First-principles data

compound & symmetry & method & average bond length from Al to its 2 closest atoms [Å] & average bond length from Ga to its 2 closest atoms [Å] \\
\hline
La$_4$AlGa$_3$ & C2/m & DFT-r2SCAN & 2.736 & 2.767 \\